Simulation summary

Compound  System  Functional  Remark  Core-level Ga 2p3/2 binding energy (from the vacuum level of the adsorbate-free surface, calibrated to one measured line) [eV]
hydroxylated β-Ga2O3(010) at a terminal OH coverage of 5.8 nm⁻² and a bridging OH coverage of 5.8 nm⁻²  surface Ga atom (bonded to 4 O, and to O of the adsorbate; 1.9 Å below the adsorbate-free surface's top heavy atom) beside the adsorbed product of the step OH* + MeOH → OMe* + H2O, 0.73 nm⁻² coverage  PBEsol ΔSCF on r2SCAN+rVV10 geometries  its lab check passed, but had no case like this; its calibration, in a metal, may not carry over; the product may have lower forms  1122.31
bare, unpassivated (10-10) GaN  surface Ga atom (bonded to 3 N, and to C of the adsorbate; 0.1 Å below the adsorbate-free surface's top heavy atom) beside intact adsorbed acetylacetone (enol), 1.01 nm⁻² coverage  HSE06 ΔSCF on r2SCAN+rVV10 geometries  its lab check passed, but had no case like this; its calibration, in a metal, may not carry over; at best metastable, as a reacted form is lower  1122.01